Calculations on Rh₅Be₄Si (R3̄m) with DFT-r2SCAN yield an energy of formation of -0.8 eV per atom.

Calculations on UAsS (I4/mmm) with DFT-r2SCAN yield an energy of formation of -1.5 eV per atom.

Calculations on CsYNiF6 (F-43m) with r2SCAN+U yield an energy of formation of -3.4 eV per atom.

Calculations on CsCo3O6 (C2) with r2SCAN+U yield an energy of formation of -1.2 eV per atom.

With DFT-HSE06, we obtain for Ag2BaSiTe4 (I-42m) an energy of formation of -0.7 eV per atom.

With DFT-r2SCAN, we obtain for Fe₂CoH (Immm) an energy of formation of 0.0 eV per atom.

Calculations on Mg₅Ag (P6₃/mmc) with DFT-r2SCAN yield an energy of formation of 0.0 eV per atom.

With r2SCAN+rVV10, we obtain for Cs₂MgCrCl₆ (C2/m) an energy of formation of -2.1 eV per atom.

Calculations on TlNp₂O₆ (P4/nmm) with DFT-r2SCAN yield an energy of formation of -2.8 eV per atom.

With r2SCAN+rVV10, we obtain for Cs₂AuInBr₆ (I4/mmm) an energy of formation of -1.3 eV per atom.

Calculations on Na₃ZnO(PO₄) (P2₁) with DFT-r2SCAN yield an energy of formation of -2.2 eV per atom.

Calculations on VMnCo₂As₂ (I4̄2d) with DFT-r2SCAN yield an energy of formation of -0.4 eV per atom.